Simulation summary

Calculations on a (100) film of AuIn3 (about 10 Å thick) with DFT-LDA yield a density of electronic states g(E) within roughly 0.2 eV on either side of the Fermi level of 0.410 states/eV per atom.

With DFT (PBEsol), we obtain for monoclinic Co2Pt4Ni3 [C2/m, No. 12] an enthalpy of formation of -0.04 eV atom⁻¹.

Calculations on a Mg atom occupying an Ag lattice site (Mg_Ag) in hexagonal Co3Ag [P-6m2, No. 187] (site fraction 1/9) with r2SCAN+rVV10 (remark: doubtful: it includes the strain energy of another functional's geometry) yield an energy of substitution of -0.85 eV.

With DFT (PBEsol), we obtain for the (100) surface plane of tetragonal niobium tetratelluride (NbTe4) [P4/mcc, No. 124] (19.5-Å-thick slab) an E_surf of 0.18 J m⁻².

With BEEF-vdW, we obtain for the (100) surface of InPO4 [I-4] (7.8 Å film) an IP of 8.59 eV.

With HISS, we obtain for a Sb atom occupying a Zn lattice site (Sb_Zn) in tetragonal Rb3ZnH5 [I4/mcm, No. 140] (site fraction 1/4) (remark: doubtful) a calculated largest eigenvalue gap in the neighborhood of the Fermi level of 1.608 eV.

Calculations on the (110) surface plane of cubic Ta3V [Fm-3m, No. 225] (9.1-Å-thick slab) with r2SCAN meta-GGA yield an E_surf of 2.47 J m⁻².

With PET-MAD-S 1.6 (machine-learned potential), we obtain for monoclinic Ti2Pd3Au4 [C2/m, No. 12] a cell volume per atom of 16.0 Å^3/atom.

With HISS, we obtain for cubic Fr2LiInCl6 [Fm-3m, No. 225] a calculated largest eigenvalue gap in the neighborhood of the Fermi level of 4.951 eV and a calculated gap between the highest occupied and lowest unoccupied levels of 4.951 eV.

Calculations on the (110) surface plane of cubic WRu2Zn [Fm-3m, No. 225] (4.3-Å-thick slab) with DFT (PBEsol) yield an E_surf of 2.59 J m⁻².

Calculations on the (100) surface plane of tetragonal ScPd2Cu [I4/mmm, No. 139] (8.0-Å-thick slab) with r2SCAN meta-GGA yield a mean NN distance of 2.682 Å, a film thickness (nucleus to nucleus) of 6.055 Å and a shortest nearest-neighbor distance of 2.666 Å.

With PET-OMat-S (machine-learned potential), we obtain for orthorhombic LuScMn2Ru2Si4 [C222, No. 21] an enthalpy of formation of -0.71 eV atom⁻¹.

Calculations on the (100) surface plane of monoclinic CoNiInSb [P21, No. 4] (14.6-Å-thick slab) with r2SCAN meta-GGA yield a mean NN distance of 2.538 Å, a film thickness (nucleus to nucleus) of 14.11 Å and a shortest nearest-neighbor distance of 2.469 Å.

With MS1, we obtain for the (001) surface plane of monoclinic Au2Ag3 [C2/m, No. 12] (13.6-Å-thick slab) (remark: doubtful: it includes the strain energy of another functional's geometry) an E_surf of 1.04 J m⁻².

Calculations on a neutral W-on-Te antisite (site 1 of 4) in WMo3S4Te4 [Cm] (24-atom cell, from the pure elements) with DFT (PBEsol) (remark: doubtful: it includes the strain energy of another functional's geometry) yield a formation energy of 4.51 eV.

Calculations on BaAu2GaGe [Cmme] with HSE06 hybrid DFT yield a density of electronic states g(E) within roughly 0.4 eV on either side of the Fermi level of 0.412 states/eV per atom.